HSE06+D3 predicts that pseudo-hollandite Cr5TlSe8 (remark: D3 may have made this false) has a calculated band gap of 0.8 eV.